Cd3Mg3S5Te (space group P3m1), +4.5% shear strain between [0001] and [1-100] / PBE0@PBE / calculated smallest direct gap: 1.666 eV
PdNiAg$_{2}$ (space group Pmmm), +1.6% biaxial strain in the (010) plane, other dimensions held / PBE / net moment: 0.12 μB/atom
ReAsBr (space group P$\bar{6}$m2) / PBE+rVV10L / density of states within about 0.2 eV of the Fermi level: 1.014 states/eV per atom
ordered Ge$_{0.25}$Sn$_{0.75}$O$_{2}$ (space group P$\bar{4}$m2) / rigid-ion Morse (force field) / volume: 12.5 Å³/atom
VSSe, nanosheet / HSE06 / net moment: 0.33 μB/atom
Cs$_{4}$RhAuC$_{4}$ (space group P$\bar{3}$m1) / PBE / volume: 30.2 Å³/atom
ScAl3O6 (space group R-3) / PBE / calculated smallest direct gap: 5.255 eV
Re$_{2}$Si (space group I4/mmm) / PBEsol / energy of formation: -0.27 eV/atom
Li$_{4}$SrSe$_{2}$Br$_{2}$ (space group P4/mmm), +0.75% uniaxial strain along [110] / HSE06@PBE / calculated smallest direct gap: 3.675 eV
Sn$_{3}$N$_{4}$ (space group P31c), -2.4% uniaxial strain along [1-100] / PBEsol / energy relative to the unstrained cell: 3.529 meV/atom / uniaxial stress, positive in tension: -2.630 GPa
GaAlO$_{3}$ (space group R3), +1% biaxial strain in the (0001) plane / PBEsol / strain normal to the (0001) plane: -0.605 %
W$_{2}$VGeSi$_{5}$ (space group Cm) / PBE / mean distance from the V site to its 10 nearest neighbours: 2.606 Å
ordered WSe$_{1.5}$S$_{0.5}$, nanosheet, +0.5% biaxial strain in its plane / PBE / calculated smallest direct gap: 1.535 eV
GeTa$_{2}$C$_{2}$Sn (space group P3m1), -1% biaxial strain in the (0001) plane / LDA / lattice constant a: 3.325 Å / lattice constant c: 10.13 Å / density: 9.882 g/cm³ / mean distance to the nearest neighbour: 2.148 Å / shortest distance from C to its first shell of neighbours: 2.010 Å / longest distance from C to its first shell of neighbours: 2.107 Å
Y$_{2}$HfGeO$_{7}$ (space group Cm) / PBE / mean electron mass: 0.57 m_e
Ba2LaTaO6 (space group R-3) / PBE (remark: doubtful) / mean electron mass: 0.87 m_e
MgAg$_{2}$ (space group Fd$\bar{3}$m) / PET-MAD-S 1.6 (machine-learned potential) / energy of formation: -0.06 eV/atom
Na$_{2}$LiSbO$_{4}$ (space group P$\bar{6}$m2) / PBE / density: 3.656 g/cm³ / mean distance to the nearest neighbour: 2.090 Å / lattice constant a: 3.650 Å / lattice constant c: 9.396 Å / mean distance from the Li site to its 3 nearest neighbours: 2.107 Å
Fe$_{2}$Ni$_{4}$GeSi (space group P4/mmm) / LDA / density of states within about 0.2 eV of the Fermi level: 1.192 states/eV per atom / spin polarisation near the Fermi level: -58.31 % / largest spin moment on one atom: 2.087 μB
ordered In$_{0.5}$Ga$_{0.5}$N (space group P3m1), +0.5% biaxial strain in the (10-10) plane / PBE / lattice constant c: 5.590 Å / density: 6.306 g/cm³ / mean distance to the nearest neighbour: 2.021 Å / shortest distance from Ga to its first shell of neighbours: 1.951 Å / longest distance from Ga to its first shell of neighbours: 2.057 Å / strain normal to the (10-10) plane: -0.369 %
SbBr$_{3}$ (space group C2/m), -2.4% uniaxial strain along [100] / HSE06@PBE / calculated smallest direct gap: 2.844 eV
W$_{3}$AgS$_{3}$ (space group P6$_{3}$/m) / GFN1-xTB (tight binding) / elastic constant C44: 16.01 GPa / Poisson's ratio (Hill average): 0.376 / longitudinal speed of sound in a polycrystal: 3.659 km/s / transverse speed of sound in a polycrystal: 1.632 km/s / elastic Debye temperature: 213.4 K
anatase (TiO$_{2}$), +2% biaxial strain in the (001) plane, other dimensions held / Buckingham (force field) / energy relative to the unstrained cell: 13.83 meV/atom / mean in-plane stress, positive in tension: 9.163 GPa
RuCu$_{9}$Al$_{2}$ (space group P$\bar{3}$m1) / SevenNet-0 (machine-learned potential) / lowest optical phonon at the zone centre (negative if imaginary): 36.72 cm⁻¹
zinc-blende CdSe / MS2 / calculated smallest direct gap: 0.918 eV; vs experimental value: band gap = 1.7 eV (zincblende, 300 K)
WRe3O12 (space group Pmm2), +0.8% uniaxial strain along [100] / rVV10 (remark: doubtful) / density of states within about 0.4 eV of the Fermi level: 0.345 states/eV per atom
CdMnSb$_{2}$ (space group P4/nmm) / PBE+D2 / largest spin moment on one atom: 3.354 μB
Fe$_{2}$PtCo (space group Pmmm) / WC / net moment: 1.79 μB/atom
InS (space group F$\bar{4}$3m) / PBE+D3(BJ) / density of states within about 0.2 eV of the Fermi level: 0.581 states/eV per atom / mean Fermi velocity: 4.628 10⁵ m/s / energy relative to the P63/mmc structure: 307.0 meV/atom
ordered Cd$_{0.5}$Zn$_{0.5}$F$_{2}$, nanosheet, +1.2% uniaxial strain along a shortest lattice vector / PBEsol / lattice constant a: 3.329 Å / lattice constant b: 5.730 Å / mean distance to the nearest neighbour: 2.081 Å / height between the outermost atoms: 1.986 Å / shortest distance from Cd to its first shell of neighbours: 2.234 Å / longest distance from Cd to its first shell of neighbours: 2.240 Å
GaAl3O6 (space group R3), +2.4% biaxial strain in the (0001) plane / SevenNet-l3i5 (machine-learned potential) / volume: 9.4 Å³/atom
CdPbSSe (space group R3m) / PBEsol (remark: without LO-TO splitting) / top optical phonon: 203 cm-1